Relaxed structures from a DFT study of these cases:
- C on O's site with added H near the interface of amorphous Al2O3 on amorphous InGa3Zn2O8
- C on O's site near the interface of amorphous Al2O3 on amorphous InGa3Zn2O8

They can include metastable forms and reference structures, such as a clean host or a free molecule. Learned potentials proposed many of the starting structures, and made any amorphous part.

A periodic cell (Al52CGa30In10O157Zn20, charge +4), relaxed in r2SCAN:
270
Lattice="11 0 0 0 11 0 0 0 25.3497" pbc="T T T"
Ga 8.256 3.9 0.241
O 7.747 9.39 0.239
O 0.237 9.921 0.285
In 2.459 3.916 0.423
Zn 7.22 0.29 0.569
O 5.504 7.186 0.641
Zn 3.559 0.702 0.715
Ga 9.508 9.142 0.899
Ga 5.479 5.237 0.98
Ga 3.42 7.345 0.991
O 8.866 5.48 1.109
O 5.76 3.222 1.204
O 3.623 5.469 1.167
In 10.914 6.219 1.216
O 1.483 7.734 1.189
O 8.982 2.854 1.589
O 2.965 2.32 1.695
Zn 10.915 2.895 1.675
O 0.365 1.021 1.752
O 3.273 10.143 1.8
Zn 1.435 9.675 1.87
O 8.963 10.543 2.149
O 6.209 0.401 2.256
O 0.718 4.508 2.327
O 9.811 7.817 2.295
Ga 6.038 2.169 2.648
Zn 8.231 6.46 2.692
O 5.975 5.533 2.812
O 3.919 7.815 2.804
Ga 10.279 0.397 3.101
O 7.194 8.015 3.096
Zn 8.699 3.808 3.187
Ga 5.586 7.288 3.428
In 7.292 10.029 3.435
Ga 2.821 2.028 3.466
Ga 3.893 9.897 3.492
O 0.371 9.852 3.585
O 4.628 2.632 3.897
O 7.317 2.603 3.899
O 0.879 6.758 3.928
Ga 10.642 8.113 3.916
Zn 4.755 4.662 3.98
Ga 1.194 4.848 4.062
O 2.987 0.407 4.255
O 10.044 1.83 4.276
O 8.743 5.34 4.266
Zn 2.732 7.159 4.313
O 5.457 9.701 4.468
O 1.728 2.945 4.601
O 3.043 5.233 4.702
O 2.986 8.911 5.05
Zn 1.594 10.314 5.025
O 8.581 10.724 4.962
Ga 8.316 1.596 5.107
O 5.176 7.108 5.276
Ga 5.394 2.504 5.601
O 10.002 8.126 5.618
O 5.886 4.272 5.742
Zn 10.851 2.81 5.818
O 0.473 4.72 5.814
O 6.603 1.193 5.937
Ga 4.628 8.783 5.974
In 7.949 4.988 6.159
O 8.805 2.905 6.453
In 2.419 3.983 6.469
Zn 10.812 6.463 6.482
Zn 4.939 5.795 6.686
In 9.148 9.653 6.693
O 1.101 10.629 6.81
O 3.984 2.352 6.868
O 4.514 10.442 7.029
Zn 2.481 0.91 7.213
O 1.371 7.405 7.166
Ga 6.301 10.894 7.161
O 7.181 9.311 7.41
O 1.185 2.485 7.462
O 9.34 5.76 7.476
O 3.429 5.178 7.849
O 6.585 5.871 7.756
O 4.498 8.031 7.808
Ga 1.055 9.074 7.762
O 9.319 0.372 7.938
Zn 2.816 7.056 8.347
In 8.391 2.179 8.404
O 10.322 9.055 8.523
O 6.329 1.195 8.568
Ga 4.653 2.012 8.632
Ga 4.098 9.774 8.763
In 6.399 7.797 8.856
O 3.417 0.736 9.076
O 2.337 9.277 9.097
Zn 9.461 5.036 9.211
Ga 0.764 2.578 9.264
Ga 6.258 4.805 9.259
O 7.745 3.849 9.519
O 4.871 3.546 9.553
O 10.085 3.162 9.674
Ga 9.937 10.872 9.667
Ga 3.487 4.78 9.829
Ga 9.794 7.904 9.906
O 5.563 9.602 9.934
O 0.538 0.826 9.998
O 5.275 6.147 10.041
O 8.074 7.282 9.972
O 1.817 3.86 10.095
O 2.765 6.577 10.224
Zn 6.675 0.21 10.317
O 8.469 0.947 10.342
O 10.59 6.303 10.259
Zn 2.106 10.804 10.324
O 9.946 9.468 10.99
In 1.255 5.626 11.287
In 8.912 2.659 11.489
Zn 7.838 6.391 11.733
Ga 4.359 6.661 11.695
O 3.158 10.141 11.747
O 5.779 0.984 11.837
O 3.482 4.973 11.931
C 2.563 1.783 11.957
O 3.57 2.28 11.995
O 8.39 4.559 12.191
Zn 4.968 10.266 12.239
O 6.064 7.067 12.333
O 10.051 1.313 12.706
Ga 9.87 9.086 12.797
Ga 0.799 1.204 13.001
O 3.474 7.617 13.023
O 8.482 7.874 12.989
O 0.603 8.246 13.007
Ga 2.329 9.142 13.048
O 0.445 5.498 13.187
Ga 6.105 1.945 13.322
O 5.951 3.765 13.503
O 7.927 2.204 13.635
Zn 4.125 4.353 13.589
Ga 6.74 8.162 13.635
O 6.21 9.955 13.741
O 1.382 10.717 13.745
Al 7.768 4.145 13.812
O 1.116 2.77 13.856
Al 0.046 4.126 14.173
Al 0.612 6.951 14.216
O 9.562 10.095 14.313
Ga 9.196 0.998 14.551
O 9.396 4.074 14.691
O 7.409 5.668 14.745
O 3.108 9.263 14.81
O 5.344 1.394 14.972
O 4.167 5.743 15.04
Al 3.704 7.564 14.973
O 5.725 7.627 15.147
O 2.014 6.745 15.193
O 10.233 7.22 15.253
Al 6.176 10.838 15.313
O 3.209 3.447 15.354
Al 1.947 10.408 15.483
Al 5.828 5.796 15.645
Al 9.844 8.983 15.732
O 7.825 0.333 15.843
O 10.392 1.929 15.79
Al 1.432 2.564 15.752
O 0.827 4.327 15.767
Al 2.545 5.125 15.806
Al 8.697 6.442 15.764
O 2.238 1.05 15.959
Al 4.673 2.7 16.089
O 8.221 8.221 16.067
O 0.449 9.645 16.147
O 5.752 4.108 16.416
Al 9.57 3.45 16.458
O 5.551 9.767 16.548
Al 6.564 8.239 16.743
O 7.951 2.78 16.998
O 8.862 5.117 16.96
O 3.891 7.686 17.002
O 6.632 6.374 17.193
Al 7.202 4.351 17.422
O 2.707 10.191 17.352
Al 7.872 1.093 17.482
O 4.292 1.933 17.6
O 2.551 5.246 17.559
Al 4.176 9.323 17.578
O 1.497 2.604 17.708
Al 2.622 1.067 17.864
Al 0.95 9.579 17.872
Al 2.76 6.899 18.127
O 10.261 3.443 18.176
O 1.372 7.933 18.286
O 6.474 0.514 18.362
O 9.35 0.789 18.416
Al 1.18 4.335 18.362
O 10.199 9.092 18.365
Al 10.891 1.799 18.539
O 6.809 8.524 18.483
O 0.897 0.243 18.571
O 0.092 5.72 18.557
Al 9.44 5.036 18.963
Al 7.217 6.804 18.956
Al 10.7 7.42 19.03
O 7.463 4.726 19.118
O 8.954 6.82 19.096
Al 5.114 1.511 19.19
O 4.547 9.337 19.355
Al 9.462 10.303 19.422
O 3.346 0.894 19.577
Al 6.375 9.97 19.562
O 3.455 6.756 19.729
O 1.885 4.259 20.06
O 5.937 6.396 20.109
O 0.471 1.935 20.233
O 5.972 2.797 20.166
O 7.981 10.245 20.28
Al 0.994 0.194 20.497
Al 6.126 4.618 20.541
Al 4.843 7.769 20.539
O 5.547 0.354 20.604
O 2.078 9.759 20.563
O 9.81 4.698 20.678
O 0.15 7.46 20.741
Al 3.769 10.486 20.691
Al 2.955 5.481 20.834
O 10.447 10.399 20.834
Al 1.325 3.038 21.246
O 6.214 8.797 21.189
O 4.373 4.554 21.362
Al 1.695 8.177 21.534
Al 6.587 1.66 21.55
Al 0.072 5.8 21.595
O 3.62 8.286 21.796
O 8.266 2.354 21.949
O 1.849 6.287 21.939
Al 7.592 9.637 21.904
O 7.182 4.867 22.024
Al 8.847 4.202 22.092
O 2.7 2.451 22.236
O 1.017 0.458 22.292
O 0.478 4.025 22.397
O 3.873 10.938 22.509
Al 10.616 10.241 22.631
Al 4.147 3.369 22.658
O 9.069 9.081 22.731
O 6.981 0.125 22.753
O 9.784 5.965 22.841
O 5.615 2.415 22.858
O 0.817 8.871 23.036
Al 2.479 0.857 23.072
O 5.003 6.432 23.26
Al 6.558 5.778 23.414
Al 4.186 7.928 23.424
Al 9.253 7.475 23.538
Al 5.349 10.832 23.509
Al 8.703 1.744 23.572
O 9.996 0.559 23.927
O 9.278 3.591 23.907
O 7.559 7.143 23.975
O 5.426 9.129 24.01
Al 0.043 4.003 24.067
O 4.038 3.474 24.425
O 2.902 8.046 24.618
O 2.131 0.57 24.735
Al 5.698 2.615 24.761
O 6.62 4.612 24.803
Al 1.072 8.417 24.775
O 7.509 1.979 24.874
O 5.188 0.826 24.971
O 0.902 5.208 24.995
O 10.264 7.741 24.98
Al 6.568 8.206 25.025
O 0.561 2.638 25.074
Al 0.422 0.778 25.253

A periodic cell (Al52CGa30In10O157Zn20, charge +2), relaxed in r2SCAN:
270
Lattice="11 0 0 0 11 0 0 0 25.3497" pbc="T T T"
Ga 8.259 3.928 0.241
O 7.775 9.392 0.205
O 0.234 9.92 0.263
In 2.454 3.922 0.434
Zn 7.402 0.323 0.639
O 5.501 7.193 0.606
Zn 3.547 0.701 0.717
Ga 9.521 9.127 0.887
Ga 5.476 5.248 0.978
Ga 3.423 7.364 0.977
O 3.623 5.485 1.143
O 8.889 5.5 1.085
O 5.756 3.233 1.192
In 10.938 6.222 1.229
O 1.486 7.746 1.167
O 8.975 2.86 1.569
O 2.957 2.319 1.688
Zn 10.913 2.874 1.699
O 3.273 10.101 1.739
O 0.345 0.998 1.759
Zn 1.418 9.703 1.87
O 8.957 10.579 2.087
O 6.239 0.413 2.225
O 0.745 4.491 2.304
O 9.824 7.826 2.283
Ga 6.041 2.175 2.635
Zn 8.239 6.44 2.695
O 5.989 5.556 2.794
O 3.931 7.807 2.78
O 7.218 8.027 3.033
Ga 10.251 0.39 3.141
Zn 8.75 3.765 3.219
Ga 5.608 7.321 3.421
Ga 3.884 9.865 3.443
In 7.304 10.039 3.431
Ga 2.837 2.039 3.468
O 0.369 9.853 3.584
O 0.905 6.755 3.848
O 4.642 2.635 3.88
O 7.316 2.606 3.888
Ga 10.659 8.1 3.912
Zn 4.806 4.679 4.006
Ga 1.218 4.845 4.049
O 2.98 0.382 4.176
O 10.037 1.921 4.221
O 8.763 5.333 4.252
Zn 2.751 7.148 4.303
O 5.462 9.646 4.382
O 1.732 2.951 4.59
O 3.062 5.234 4.674
O 8.702 10.751 4.861
O 3.004 8.904 5.018
Zn 1.622 10.305 5.033
Ga 8.332 1.612 5.107
O 5.197 7.101 5.256
Ga 5.434 2.496 5.583
O 9.988 8.092 5.593
O 5.915 4.275 5.731
Zn 10.845 2.854 5.838
O 0.5 4.76 5.797
O 6.623 1.138 5.875
Ga 4.656 8.783 5.954
In 7.979 5.01 6.17
O 8.819 2.915 6.444
In 2.439 3.996 6.47
Zn 10.845 6.487 6.531
Zn 4.952 5.805 6.697
In 9.192 9.662 6.661
O 4 2.385 6.814
O 1.064 10.639 6.788
O 4.575 10.424 6.962
Zn 2.416 0.943 7.247
O 1.375 7.475 7.191
Ga 6.351 10.891 7.183
O 7.211 9.277 7.306
O 1.169 2.526 7.454
O 9.382 5.744 7.494
O 6.607 5.897 7.738
O 3.436 5.207 7.845
O 4.489 8.025 7.778
Ga 1.074 9.137 7.844
O 9.262 0.366 7.915
In 8.423 2.209 8.428
Zn 2.818 7.077 8.363
O 6.371 1.237 8.533
O 10.314 9.071 8.537
Ga 4.694 2.06 8.573
Ga 4.106 9.792 8.709
In 6.417 7.822 8.83
O 3.492 0.746 8.95
O 2.353 9.384 9.141
Ga 0.779 2.575 9.288
Ga 6.277 4.84 9.258
Zn 9.474 5.051 9.252
O 4.893 3.572 9.528
O 7.766 3.892 9.513
Ga 9.945 10.868 9.646
O 10.101 3.175 9.715
Ga 3.499 4.789 9.843
O 5.625 9.638 9.806
O 0.549 0.791 9.878
Ga 9.787 7.915 9.925
O 5.285 6.171 10.038
O 8.074 7.268 9.973
O 1.808 3.917 10.056
O 2.78 6.617 10.24
Zn 6.684 0.224 10.307
O 10.597 6.323 10.292
Zn 2.308 0.058 10.4
O 8.485 0.956 10.351
O 9.907 9.474 11.005
In 1.269 5.635 11.301
In 8.96 2.638 11.533
Zn 7.813 6.386 11.733
Ga 4.333 6.681 11.699
O 3.239 9.99 11.728
C 2.564 1.66 11.786
O 5.812 0.967 11.852
O 3.489 4.978 11.907
O 3.477 2.274 12.241
O 8.371 4.552 12.21
O 6.04 7.106 12.328
Zn 4.953 10.318 12.341
O 10.117 1.34 12.775
Ga 9.862 9.086 12.801
Ga 0.934 1.269 12.93
O 8.475 7.857 13.017
O 0.584 8.238 13.028
Ga 2.314 9.137 13.047
O 3.401 7.55 13.065
O 0.464 5.492 13.222
Ga 6.089 1.952 13.325
O 5.921 3.763 13.544
Zn 4.016 4.191 13.542
Ga 6.733 8.165 13.643
O 7.922 2.2 13.661
O 1.359 10.707 13.742
Al 7.751 4.127 13.821
O 6.234 9.958 13.788
O 1.082 2.776 13.958
Al 0.044 4.136 14.22
Al 0.617 6.95 14.236
O 9.537 10.086 14.321
Ga 9.249 1.006 14.544
O 9.386 4.083 14.723
O 7.391 5.646 14.763
O 3.094 9.245 14.833
O 5.353 1.386 14.998
O 4.132 5.705 15.025
Al 3.674 7.531 14.959
O 5.702 7.602 15.147
O 1.988 6.742 15.26
O 10.225 7.211 15.264
Al 6.204 10.845 15.345
O 3.182 3.422 15.405
Al 1.912 10.402 15.452
Al 5.791 5.764 15.623
Al 9.821 8.972 15.722
Al 1.403 2.549 15.775
O 0.801 4.334 15.842
Al 2.54 5.11 15.827
Al 8.692 6.424 15.751
O 7.848 0.334 15.87
O 10.373 1.922 15.868
O 2.204 1.027 15.992
Al 4.662 2.684 16.1
O 8.203 8.196 16.075
O 0.425 9.635 16.156
O 5.727 4.094 16.439
Al 9.559 3.456 16.481
O 5.551 9.757 16.558
Al 6.536 8.208 16.738
O 7.937 2.795 17.028
O 8.852 5.128 16.984
O 3.898 7.672 17.022
O 6.6 6.348 17.202
Al 7.18 4.37 17.426
O 2.695 10.177 17.381
Al 7.875 1.103 17.491
O 4.279 1.91 17.611
O 2.555 5.237 17.585
Al 4.167 9.316 17.572
O 1.487 2.592 17.738
Al 2.606 1.047 17.87
Al 0.943 9.573 17.872
Al 2.751 6.897 18.128
O 10.253 3.452 18.201
Al 1.159 4.335 18.349
O 1.361 7.928 18.297
O 6.474 0.513 18.368
O 9.339 0.8 18.446
O 10.191 9.091 18.386
Al 10.885 1.8 18.539
O 6.796 8.509 18.482
O 0.879 0.234 18.583
O 0.08 5.726 18.566
Al 9.429 5.039 18.967
Al 7.203 6.795 18.955
Al 10.688 7.421 19.038
O 7.45 4.727 19.129
O 8.939 6.82 19.12
Al 5.104 1.5 19.192
O 4.543 9.335 19.357
Al 9.459 10.308 19.431
O 3.329 0.887 19.594
Al 6.37 9.963 19.554
O 3.441 6.762 19.738
O 1.863 4.264 20.064
O 5.923 6.392 20.111
O 0.46 1.932 20.241
O 5.96 2.792 20.166
O 7.973 10.234 20.28
Al 0.989 0.194 20.498
Al 6.117 4.615 20.54
Al 4.837 7.768 20.537
O 5.542 0.348 20.604
O 2.065 9.753 20.565
O 9.804 4.695 20.683
O 0.142 7.456 20.749
Al 3.76 10.473 20.698
Al 2.943 5.478 20.83
O 10.438 10.406 20.845
Al 1.317 3.037 21.246
O 6.209 8.789 21.19
O 4.361 4.548 21.354
Al 6.577 1.658 21.548
Al 1.689 8.176 21.533
Al 0.069 5.795 21.596
O 3.618 8.302 21.791
O 8.257 2.356 21.943
O 1.846 6.288 21.943
Al 7.582 9.635 21.905
O 7.174 4.867 22.022
Al 8.839 4.205 22.093
O 2.695 2.454 22.238
O 1.017 0.458 22.294
O 0.474 4.023 22.402
O 3.871 10.939 22.511
Al 10.613 10.244 22.635
O 6.974 0.129 22.748
Al 4.141 3.372 22.66
O 9.065 9.082 22.728
O 9.774 5.965 22.836
O 5.614 2.425 22.854
O 0.814 8.873 23.03
Al 2.478 0.859 23.076
O 5.003 6.44 23.221
Al 6.553 5.786 23.409
Al 4.195 7.938 23.415
Al 9.252 7.477 23.535
Al 5.346 10.844 23.523
Al 8.693 1.75 23.565
O 9.985 0.564 23.922
O 9.271 3.593 23.899
O 7.556 7.151 23.961
O 5.432 9.137 24.002
Al 0.038 3.998 24.073
O 4.034 3.493 24.421
O 2.904 8.049 24.596
O 2.115 0.577 24.733
Al 5.685 2.604 24.766
O 6.627 4.628 24.799
Al 1.076 8.418 24.768
O 7.502 1.968 24.869
O 5.139 0.852 24.952
O 0.902 5.208 24.986
O 10.274 7.734 24.965
Al 6.578 8.222 25.019
O 0.543 2.635 25.081
Al 0.411 0.779 25.259

A periodic cell (Al52CGa30In10O157Zn20, charge +1, net moment 1 μB), relaxed in r2SCAN:
270
Lattice="11 0 0 0 11 0 0 0 25.3497" pbc="T T T"
Ga 8.35 3.922 0.221
O 7.858 9.386 0.223
O 0.272 9.92 0.292
In 2.498 3.929 0.432
Zn 7.561 0.333 0.713
Zn 3.571 0.725 0.708
O 5.59 7.213 0.696
Ga 5.534 5.253 0.947
Ga 9.577 9.11 0.935
Ga 3.436 7.367 0.996
O 8.932 5.496 1.13
O 5.774 3.217 1.205
O 3.678 5.492 1.154
In 10.975 6.209 1.25
O 1.514 7.746 1.194
O 8.988 2.858 1.6
O 2.969 2.338 1.7
Zn 10.937 2.888 1.725
O 0.354 1.003 1.776
O 3.283 10.148 1.75
Zn 1.438 9.732 1.912
O 8.988 10.58 2.128
O 6.27 0.385 2.178
O 9.878 7.821 2.342
O 0.77 4.503 2.351
Ga 6.06 2.129 2.618
Zn 8.301 6.463 2.739
O 6.028 5.552 2.773
O 3.943 7.87 2.761
O 7.254 8.06 3.065
Ga 10.288 0.393 3.18
Zn 8.695 3.765 3.237
Ga 5.629 7.329 3.295
Ga 2.831 2.066 3.486
Ga 3.862 9.931 3.465
In 7.291 10.066 3.472
O 0.395 9.863 3.626
O 7.326 2.508 3.906
O 4.671 2.585 3.866
Zn 4.795 4.61 3.868
O 1 6.778 3.884
Ga 10.738 8.1 3.968
Ga 1.299 4.879 4.086
O 2.867 0.4 4.156
O 10.074 1.901 4.286
O 8.765 5.319 4.277
Zn 2.847 7.195 4.319
O 5.43 9.874 4.423
O 1.774 3.013 4.615
O 3.151 5.264 4.656
O 8.706 10.739 4.89
O 5.185 7.32 5.13
O 2.981 8.971 5.051
Ga 8.376 1.604 5.182
Zn 1.62 10.387 5.161
Ga 5.531 2.526 5.556
O 5.984 4.324 5.58
O 10.099 8.049 5.664
O 0.589 4.801 5.85
Zn 10.789 2.983 5.857
Ga 4.646 8.944 5.984
O 6.714 1.225 6.064
In 7.898 5.076 6.194
Zn 4.914 5.909 6.323
O 8.825 2.962 6.469
In 2.498 3.938 6.548
O 4.107 2.503 6.745
Zn 10.854 6.419 6.654
In 9.188 9.629 6.654
O 0.66 10.349 6.775
O 4.613 10.54 7.042
O 7.153 9.226 7.227
Ga 6.414 10.901 7.323
O 1.023 2.6 7.496
O 9.263 5.837 7.493
O 6.399 6.105 7.593
O 3.767 5.168 7.674
O 1.357 7.163 7.668
O 4.268 8.164 7.778
O 8.853 0.334 7.95
Zn 1.494 0.721 7.855
Ga 0.951 8.882 7.938
In 8.127 2.31 8.436
Ga 4.513 1.991 8.456
Zn 3.038 6.775 8.644
O 10.145 9.037 8.56
O 6.202 1.239 8.659
Ga 3.929 9.882 8.721
In 6.242 7.886 8.757
Ga 5.5 4.91 8.865
O 3.219 0.828 8.964
O 7.167 4.069 9.04
O 2.118 9.614 9.115
Zn 8.826 5.22 9.24
Ga 0.444 2.961 9.276
O 0.291 0.902 9.54
O 9.674 3.344 9.55
O 1.735 4.369 9.596
Ga 9.699 10.902 9.611
O 4.56 3.391 9.651
O 5.524 9.716 9.754
O 4.879 6.386 9.863
Ga 9.548 7.947 9.945
O 7.855 7.248 9.95
Zn 6.465 0.329 10.441
O 8.343 1.014 10.448
O 10.221 6.313 10.368
Zn 2.043 0.293 10.494
Ga 3.082 3.518 10.717
O 2.438 7.185 10.819
O 9.774 9.513 11.005
In 1.006 5.673 11.102
O 0.545 2.994 11.337
C 1.731 2.244 11.451
O 3.143 10.048 11.509
In 9.251 2.531 11.616
Ga 4.263 6.574 11.63
Zn 7.804 6.245 11.699
O 5.451 1.036 11.943
O 3.446 4.857 11.995
Ga 2.231 8.609 12.144
O 8.418 4.427 12.15
O 6.007 6.83 12.328
Zn 4.687 10.326 12.516
Ga 9.815 9.056 12.798
Ga 1.054 1.113 12.94
O 10.191 1.089 12.87
O 8.42 7.823 12.933
O 0.536 8.113 12.863
O 3.619 7.724 13.074
O 0.54 5.394 13.158
Ga 6.151 1.926 13.334
Ga 6.667 8.081 13.517
O 7.984 2.116 13.627
O 5.999 3.732 13.556
O 1.553 10.521 13.578
Zn 4.153 4.247 13.65
O 6.205 9.916 13.696
Al 7.854 4.054 13.796
O 1.17 2.587 14.035
Al 0.65 6.869 14.139
Al 0.179 4.016 14.158
O 9.634 9.959 14.387
Ga 9.353 0.913 14.587
O 9.506 3.953 14.664
O 7.494 5.569 14.757
Al 3.736 7.506 14.895
O 5.446 1.347 15.02
O 4.218 5.696 15.018
O 2.066 6.714 15.123
O 5.818 7.569 15.126
O 10.303 7.143 15.212
O 3.388 9.283 15.201
Al 1.95 10.328 15.247
Al 6.33 10.806 15.268
O 3.288 3.385 15.406
Al 5.891 5.749 15.628
O 7.944 0.304 15.846
Al 1.501 2.45 15.817
O 0.904 4.277 15.792
Al 2.592 5.091 15.821
Al 8.764 6.388 15.751
Al 9.961 8.88 15.795
O 10.451 1.837 15.936
O 2.269 0.882 16.005
Al 4.759 2.65 16.127
O 8.332 8.135 16.134
O 0.597 9.545 16.134
O 5.806 4.077 16.449
Al 9.653 3.407 16.465
O 5.742 9.741 16.515
Al 6.654 8.182 16.766
Al 4.082 9.307 16.862
O 8.014 2.762 17.014
O 8.955 5.075 16.951
O 4.034 7.567 16.987
O 6.712 6.32 17.192
Al 7.277 4.347 17.423
Al 7.948 1.073 17.481
O 4.342 1.878 17.624
O 2.626 5.239 17.573
O 1.587 2.548 17.731
O 2.851 10.147 17.659
Al 2.7 0.971 17.922
Al 1.103 9.546 17.878
O 10.331 3.407 18.198
Al 2.9 6.898 18.159
O 1.455 7.868 18.257
O 10.296 9.056 18.329
O 6.54 0.51 18.358
Al 1.27 4.296 18.372
O 9.391 0.747 18.457
Al 10.945 1.754 18.533
O 6.912 8.489 18.497
O 0.938 0.207 18.592
O 0.169 5.666 18.589
Al 9.516 4.997 18.987
Al 7.305 6.784 18.968
Al 10.8 7.379 19.014
O 7.545 4.718 19.124
O 9.046 6.788 19.099
Al 5.17 1.489 19.208
Al 9.52 10.233 19.415
Al 6.414 9.968 19.5
O 4.707 9.307 19.564
O 3.425 0.901 19.661
O 3.528 6.736 19.773
O 6.001 2.842 20.134
O 1.964 4.218 20.078
O 6.009 6.398 20.111
O 0.529 1.907 20.239
O 8.026 10.123 20.266
Al 1.044 0.162 20.503
Al 6.183 4.644 20.549
O 5.71 0.396 20.643
Al 4.935 7.797 20.595
O 2.123 9.722 20.586
O 9.853 4.662 20.71
O 0.235 7.441 20.727
Al 3.822 10.427 20.683
O 10.49 10.374 20.839
Al 3.009 5.466 20.855
Al 1.377 3.007 21.264
O 4.437 4.566 21.4
O 6.308 8.665 21.44
Al 6.617 1.742 21.496
Al 0.119 5.784 21.6
Al 1.769 8.14 21.557
O 3.654 8.218 21.857
Al 7.675 9.586 21.919
O 8.298 2.33 21.954
O 7.237 4.858 22.038
O 1.887 6.241 21.961
Al 8.899 4.161 22.142
O 1.08 0.429 22.294
O 2.761 2.433 22.261
O 0.522 3.988 22.416
O 3.957 10.906 22.5
Al 10.687 10.205 22.634
Al 4.197 3.369 22.68
O 9.158 9.06 22.745
O 7.156 0.127 22.842
O 9.854 6.005 22.827
O 5.679 2.425 22.854
Al 2.552 0.822 23.073
O 0.88 8.844 23.053
Al 6.63 5.778 23.434
O 5.063 6.414 23.372
Al 8.525 1.414 23.482
Al 4.268 7.93 23.466
Al 5.426 10.832 23.534
Al 9.318 7.472 23.568
O 10.007 0.5 23.903
O 9.302 3.695 23.924
O 7.63 7.133 24.015
Al 0.065 3.98 24.084
O 5.478 9.148 24.083
O 4.091 3.502 24.435
O 2.956 8.053 24.634
O 2.138 0.573 24.727
Al 5.739 2.599 24.783
O 6.684 4.604 24.819
Al 1.123 8.417 24.799
O 5.138 0.874 24.92
O 7.552 1.929 24.881
O 0.946 5.188 25.004
O 10.33 7.725 25.007
O 0.554 2.623 25.105
Al 6.646 8.219 25.056
Al 0.432 0.78 25.262
